Simulation summary

At the DFT (PBEsol) level, the (1 0 3) face of Mn2Ti4Sc in I4/mmm shows a surface energy of 2.0 J/m2.

At the r2SCAN meta-GGA level, the (1 0 3) face of Co3MnSm2Si4 in P-4m2 shows a surface energy of 1.6 J/m2.

At the r²SCAN+rVV10 level, the (1 0 3) face of Zn4P2S in P43212 (remark: may be polar) shows a surface energy of 0.8 J/m2.

According to r²SCAN+rVV10, the (10-1) surface of CdBr3Cl2 in P-1 (remark: may be polar) has a surface energy of 0.3 J/m2.

At the r²SCAN+rVV10 level, the (121) surface of Co4Pd in I4/m shows a surface energy of 2.3 J/m2.

According to r2SCAN meta-GGA, the (1 0 0) face of Ag2TeO3 (silver tellurite) in P21/c has a surface energy of 0.3 J/m2.

According to r2SCAN meta-GGA, the (0001) face of InMn6Sb in P-6m2 has a surface energy of 1.0 J/m2.

According to r2SCAN meta-GGA, the (1 1 2) face of ZnFe4TiSi2 in P4/mmm has a surface energy of 1.9 J/m2.

At the r2SCAN meta-GGA level, the (1 1 2) face of Au3Os5Ta24 in C222 shows a surface energy of 3.0 J/m2.

According to r2SCAN meta-GGA, the (10-13) surface of Mn2Fe3Ge in P63/mmc has a surface energy of 1.8 J/m2.

At the r2SCAN meta-GGA level, the (10-10) face of GaCo3Zr3Si2 in P-62m shows a surface energy of 2.3 J/m2.

At the DFT (PBEsol) level, the (103) surface of MnTh2N4 in I4/mmm shows a surface energy of 1.7 J/m2.

At the r2SCAN meta-GGA level, the (10-10) face of Nb2AlN3 in P63/mmc shows a surface energy of 2.5 J/m2.

At the r2SCAN meta-GGA level, the (2 1 1) face of AlAu2Sc in Fm-3m shows a surface energy of 1.2 J/m2.

At the DFT (PBEsol) level, the (1 1 0) face of MnMgSc4 in F-43m (without spin polarization) shows a surface energy of 1.2 J/m2.

According to r2SCAN meta-GGA, the (0 1 1) face of antipolar orthorhombic hafnium oxide has a surface energy of 1.7 J/m2.

At the r2SCAN meta-GGA level, the (1 0 0) face of HgCu2SiTe2S2 in C2 shows a surface energy of 0.3 J/m2.

According to r2SCAN meta-GGA, the (0 2 1) face of Mo3B in Cmcm has a surface energy of 2.9 J/m2.

According to r2SCAN meta-GGA, the (10-10) face of Fe3Te in P63/mmc has a surface energy of 0.4 J/m2.

According to r2SCAN meta-GGA, the (001) surface of CaNb3O8 in Cm has a surface energy of 0.7 J/m2.

According to r2SCAN meta-GGA, the (1 1 0) face of VMgSiO4 in Imma has a surface energy of 1.6 J/m2.

According to r2SCAN meta-GGA, the (1 0 3) face of SnMn4NbTiSb in P4/mmm has a surface energy of 1.3 J/m2.

According to r2SCAN meta-GGA, the (0 0 1) face of PtNi4Co3 in Pmmm has a surface energy of 2.3 J/m2.

At the r²SCAN+rVV10 level, the (10-2) surface of AgMn2GaTe4 in C2 shows a surface energy of 0.6 J/m2.